Calculated properties

Task: estimate the B2GP-PLYP-D3(BJ)//ωB97X-D3(BJ) result for the gas-phase dissociation GaMe(NMe3) → GaMe + NMe3 (remark: not checked against measurements).
Answer: D_0 0.52 eV

Q: What does r2SCAN-D4//ωB97X-D3(BJ) give for the gas-phase dissociation SnH2(NMe3) → SnH2 + NMe3 (remark: not checked against measurements)?
A: The D_0 is 1.09 eV.

Task: estimate the PBE0-D3(BJ)//ωB97X-D3(BJ) result for the gas-phase dissociation 4-NCC6H4NH2 → C6H6N (SMILES Nc1cc[c]cc1) + CN (parent molecule: 4-aminobenzonitrile) (remark: not checked against measurements).
Answer: D_0 6.08 eV

Q: What does B2GP-PLYP-D3(BJ)//ωB97X-D3(BJ) give for the gas-phase dissociation HfMe(NMe2) → HfMe + NMe2 (remark: not checked against measurements; the spin-orbit correction may lower a closed shell slightly too much)?
A: The D_0 is 4.12 eV.

Task: estimate the ωB97M-V//ωB97X-D3(BJ) result for the gas-phase dissociation SF3Cl → SF2Cl + F (remark: not checked against measurements).
Answer: D_0 3.80 eV

Task: estimate the B2GP-PLYP-D3(BJ)//ωB97X-D3(BJ) result for the gas-phase dissociation PMe2(SMe) → PMe2 + SMe (remark: not checked against measurements).
Answer: D_0 2.79 eV

Q: What does B2GP-PLYP-D3(BJ)//ωB97X-D3(BJ) give for the gas-phase dissociation Ta(NEt)H3 → Ta(NEt)H2 + H (remark: not checked against measurements)?
A: The D_0 is 3.39 eV.

Q: What does PBE0-D3(BJ)//ωB97X-D3(BJ) give for the gas-phase dissociation SiF3(dmp) → SiF2(dmp) + F (dmp: 3-dimethylaminopropyl) (remark: not checked against measurements)?
A: The D_0 is 6.57 eV.

Q: What does B2GP-PLYP-D3(BJ)//ωB97X-D3(BJ) give for the gas-phase dissociation Sn(OtBu)2 → Sn(OtBu) + OtBu (remark: not checked against measurements)?
A: The D_0 is 3.68 eV.

Task: estimate the r2SCAN-D4//ωB97X-D3(BJ) result for the gas-phase dissociation Sn(iPr)(NMe2)3 → Sn(iPr)(NMe2)2 + NMe2 (remark: not checked against measurements).
Answer: D_0 2.06 eV

Q: What does PBE0-D3(BJ)//ωB97X-D3(BJ) give for the gas-phase dissociation SbH(NHMe)2 → SbH(NHMe) + NHMe (remark: not checked against measurements)?
A: The D_0 is 2.32 eV.

Q: What does r2SCAN-D4//ωB97X-D3(BJ) give for the reaction Sb(NH2)(g) → Sb(g) + NH2(g) (remark: not checked against measurements; a ground state's spin is unsure)?
A: The D_0 is 2.30 eV.

Task: estimate the B2GP-PLYP-D3(BJ)//ωB97X-D3(BJ) result for the reaction GaH(OH)(g) → Ga(OH)(g) + H(g) (remark: not checked against measurements).
Answer: D_0 0.99 eV

Q: What does r2SCAN-D4//ωB97X-D3(BJ) give for the gas-phase dissociation Bi(OMe)3 → Bi(OMe)2 + OCH3 (remark: not checked against measurements)?
A: The D_0 is 2.61 eV.

Task: estimate the ωB97M-V//ωB97X-D3(BJ) result for the reaction C2F2(g) → C2F(g) + F(g) (parent molecule: difluoroacetylene) (remark: not checked against measurements).
Answer: D_0 5.35 eV

Q: What does ωB97M-V//ωB97X-D3(BJ) give for the gas-phase dissociation Ru(CO)4(PMe3) → Ru(CO)4 + PMe3 (remark: not checked against measurements)?
A: The D_0 is 1.88 eV.

Task: estimate the CCSD(T)//ωB97X-D3(BJ) result for the dissociation of gaseous RuBr2(CO)2 into RuBr2(CO) and CO (remark: not checked against measurements).
Answer: D_0 1.69 eV

Q: What does ωB97M-V//ωB97X-D3(BJ) give for the gas-phase dissociation Si(CH2SiMe3)Cl3 → SiCl3 + CH2SiMe3 (remark: not checked against measurements)?
A: The D_0 is 4.15 eV.

Task: estimate the B2GP-PLYP-D3(BJ)//ωB97X-D3(BJ) result for the gas-phase dissociation Si(iPr)3 → Si(iPr)2 + iPr (remark: not checked against measurements).
Answer: D_0 2.38 eV

Task: estimate the B2GP-PLYP-D3(BJ)//ωB97X-D3(BJ) result for the gas-phase dissociation tBuCOOH → (CH3)3CCO2 + H (parent molecule: pivalic acid) (remark: not checked against measurements).
Answer: D_0 4.52 eV

Task: estimate the r2SCAN-D4//ωB97X-D3(BJ) result for the reaction BF(OH)2(g) → B(OH)2(g) + F(g) (remark: not checked against measurements).
Answer: D_0 7.04 eV

Q: What does PBE0-D3(BJ)//ωB97X-D3(BJ) give for the reaction VI3(g) → VI2(g) + I(g) (remark: not checked against measurements)?
A: The D_0 is 2.11 eV.

Task: estimate the CCSD(T)//ωB97X-D3(BJ) result for the reaction AlF3(C2H4)(g) → AlF2(C2H4)(g) + F(g) (remark: not checked against measurements).
Answer: D_0 6.37 eV

Task: estimate the PBE0-D3(BJ)//ωB97X-D3(BJ) result for the gas-phase dissociation HfCp2(NH2) → HfCp(NH2) + Cp (remark: not checked against measurements).
Answer: D_0 4.66 eV

Task: estimate the PBE0-D3(BJ)//ωB97X-D3(BJ) result for the gas-phase dissociation Ru(dmae)2 → Ru(dmae) + dmae (dmae: 2-dimethylaminoethoxo) (remark: not checked against measurements; a ground state's spin is unsure).
Answer: D_0 4.99 eV

Task: estimate the ωB97M-V//ωB97X-D3(BJ) result for gas-phase GeF homolysis to Ge and F (remark: not checked against measurements; an atom's spin-orbit lowering may be too small).
Answer: D_0 5.28 eV

Q: What does CCSD(T)//ωB97X-D3(BJ) give for the gas-phase dissociation MgEtCl → MgCl + C2H5 (remark: not checked against measurements)?
A: The D_0 is 2.45 eV.

Q: What does r2SCAN-D4//ωB97X-D3(BJ) give for the gas-phase dissociation ZnH(OMe) → ZnH + OCH3 (remark: not checked against measurements)?
A: The D_0 is 3.49 eV.

Q: What does B2GP-PLYP-D3(BJ)//ωB97X-D3(BJ) give for the reaction HCNH(g) → HCN(g) + H(g) (parent molecule: iminomethyl radical) (remark: not checked against measurements)?
A: The D_0 is 0.70 eV.

Q: What does r2SCAN-D4//ωB97X-D3(BJ) give for the gas-phase dissociation TiCl3(OtBu) → TiCl3 + OtBu (remark: not checked against measurements)?
A: The D_0 is 4.36 eV.

Task: estimate the PBE0-D3(BJ)//ωB97X-D3(BJ) result for the gas-phase dissociation BF(NH2)2 → B(NH2)2 + F (remark: not checked against measurements).
Answer: D_0 7.01 eV

Q: What does ωB97M-V//ωB97X-D3(BJ) give for the gas-phase dissociation Co(CO)2(NO)(NCMe) → Co(CO)2(NO) + MeCN (NCMe: acetonitrile) (remark: not checked against measurements; spin-contaminated)?
A: The D_0 is 0.88 eV.